Calculations on the reaction [CH3O3S]* + Mo(CO)6 → [CH3O3S]Mo(CO)5* + CO at a full inhibitor layer of methanesulfonic acid (bound by MeSO3H → CH3SO3* + ½ H2; 6.1 per nm²), less one molecule per cell, on bare W(110) surface (simulation cell cross-section 1.48 nm²) with r²SCAN+rVV10 (remark: not checked against measurements) yield a ΔETS (vs. separated reactants) of 0.94 eV, a ΔE‡ (from the adsorbed state) of 1.35 eV, a ΔE_rxn (separated reactants → adsorbed products) of 0.07 eV and a reaction energy from the separated reactants to the separated products of 0.26 eV.
Calculations on the reaction O-[C3H9Si]* + RuCpEt(CO)2 → O-Ru(C5H5)(CO)2* + [C3H9Si]Et (RuCpEt(CO)2 = dicarbonyl(cyclopentadienyl)(ethyl)ruthenium) at a full inhibitor layer of (dimethylamino)trimethylsilane (bound by SiMe3(NMe2) + H* → SiC3H9* + C2H7N; 2.8 per nm²), less one molecule per cell, on amorphous SiO2 with 4.1×10¹⁴ OH/cm² (simulation cell cross-section 1.45 nm²) with r²SCAN+rVV10 (remark: not checked against measurements; from a constrained structure, not a true saddle; one patch of a glass that a learned potential made; the slab has a lower form) yield a ΔETS (vs. separated reactants) of 4.25 eV and a ΔE‡ (from the adsorbed state) of 4.95 eV.
Calculations on the reaction O-[C3H9Si]* + HfCl4 → O-HfCl3* + [C3H9Si]Cl at a full inhibitor layer of (dimethylamino)trimethylsilane (bound by SiMe3(NMe2) + H* → SiC3H9* + C2H7N; 2.7 per nm²) on amorphous Al2O3 with 7.2 OH per nm² (1.11 nm² cell) with rev-vdW-DF2//r²SCAN+rVV10 (remark: not checked against measurements; one patch of a glass that a learned potential made; the slab has a lower form) yield a ΔETS (vs. separated reactants) of 0.60 eV, a ΔE‡ (from the adsorbed state) of 1.11 eV, a ΔE_rxn (separated reactants → adsorbed products) of -0.25 eV and a reaction energy from the separated reactants to the separated products of -0.64 eV.
Calculations on the reaction N-H* + RuCpEt(CO)2 → N-RuEt(CO)2* + CpH (RuCpEt(CO)2 = dicarbonyl(cyclopentadienyl)(ethyl)ruthenium) at a full inhibitor layer of acetic acid (bound by AcOH + NH2* → C2H3O2* + NH3; 4.3 per nm²) on amorphous Si3N4 with 4.3 NH2 and 4.3 NH per nm² (1.16 nm² cell) with optB88-vdW//r²SCAN+rVV10 (remark: not checked against measurements; its edge-sharing tetrahedra may be unusually reactive; one patch of a glass that a learned potential made; the slab has a lower form) yield a ΔETS (vs. separated reactants) of 1.79 eV, a ΔE‡ (from the adsorbed state) of 2.83 eV, an inhibitor-induced shift in transition-state energy (inhibited minus uninhibited surface, each at its best site) of 1.17 eV, a ΔE_rxn (separated reactants → adsorbed products) of 0.88 eV and a reaction energy from the separated reactants to the separated products of 1.27 eV.